Calculated properties

compound & system & functional & remark & result \\
\hline
Si(100)-(2×1), with one H on each dimer atom & Zr atom (in Cl3Zr; bonded to 3 Cl, and to Si of the surface) of the adsorbed product of the step Si-H* + ZrCl4 → Si-ZrCl3* + HCl, coverage 0.85 per nm² & r2SCAN ΔSCF on r2SCAN+rVV10 geometries & not checked against measurements; the product may have lower forms; less sure, as electrons probably drifted into a level that the hole pulls down; less sure for a transition metal in a compound & core-level Zr 3d5/2 binding-energy shift (relative to Zr bonded to 4 Cl in gaseous ZrCl4) -3.03 eV; final-state (screening) part of the Zr 3d5/2 shift (relative to Zr bonded to 4 Cl in gaseous ZrCl4) -2.39 eV \\
CH$_3$CH$_2$CH$_2$CH$_2$* → CH$_3$CH$_2$CHCH$_2$* + H* on Mo(110) & - & RPBE//rev-vdW-DF2 & - & activation barrier from the adsorbed reactant 0.36 eV \\
SiMe3(NHSiMe3) adsorbed on amorphous Si3N4 with 4.3 NH2 and 4.3 NH per nm² & coverage 0.86 per nm², intact & rev-vdW-DF2//r2SCAN+rVV10 & not checked against measurements; one small patch, and a learned potential made the glass; the surface is metastable, as it has a lower form & adsorption energy (negative if bound) -0.69 eV \\
aqueous cleavage of the Si-Si bond of Si(SiH3)(NH2)(OH)-SiH3 (a cluster model of silicon with nitrogen) by water & associative reaction in pure water with 3 more waters included explicitly & LC-ωPBE-D3(BJ)/SMD//B3LYP-D4 & this method missed its lab check; the change with temperature is unreliable & log10 of the Eyring rate per bond in s⁻¹ (80 °C, in pure water) 1.5; log10 of the Eyring rate per bond in s⁻¹ (160 °C, in pure water) 1.9 \\
a-InGaZnO$_4$ cooled at a rate of 270 × 10¹² K/s & O atom (bonded to 1 In, 1 Ga and 2 Zn; to 1 In, 1 Ga and 1 Zn without the defect; 3.74 Å from the defect) at interstitial H (charge -1; as a hydroxyl; nearest metals Zn at 2.4 Å, Zn at 2.5 Å, Ga at 2.5 Å, Zn at 2.9 Å and Zn at 3.1 Å) & LAK on r2SCAN geometries & such values missed their lab check; a learned potential made the glass; metals trap two of the electrons, and in HSE06 such forms are almost never as stable as charge +1 & quadrupole coupling C_Q of ¹⁷O 1.56 MHz \\
Si-O scission by HF$_2$⁻(aq) in Si(OH)$_3$-OSn(OH)$_3$ (Sn silicate cluster) & 3 additional explicit waters, etchant concentration 1 mol/L, associative mechanism, alternative to the lowest-energy path located & PBE0-D3(BJ)/SMD//B3LYP-D4 & this method missed its lab check; the metal has fewer neighbors than in many solids, so may react far more easily than its film; the metal may hold too few waters; forms with a further bridge, which can be much lower, were left out & Gibbs energy barrier at 25 °C (largest rise from the reactants or any minimum reached first) 51.2 kJ/mol \\
N_O in amorphous In-Ga-Zn-O (In:Ga:Zn = 4:2:3) & O site, first shell in the undefected cell: 2 Ga at 1.89, 1.92 Å + 2 In at 2.29, 2.30 Å & hybrid DFT (HSE06) & a learned potential made the glass; not checked against measurements, and a related check on crystals missed; the RPA puts such levels lower in energy; one site in one model & transition level below conduction band (+1/-1) 0.72 eV \\
non-crystalline GeSe$_2$ & reaction Se-Se + HF → Se-F + H-Se of one molecule with one Se-Se bond, at one 2.36 Å bond picked as typical, with the attacked Se bonded to 1 Se and 1 Ge, and the leaving Se to 1 Ge and 1 Se at an angle of 98° to the bond & r2SCAN+rVV10 & this method missed its lab check on reaction energies; a learned potential made the glass; the attacked bond doesn't fully break & free energy of reaction (each gas at 1 bar, 25 °C) 1.48 eV; free energy of reaction (each gas at 1 bar, 400 °C) 2.02 eV; free energy of reaction (each gas at 1 bar, 900 °C) 2.71 eV \\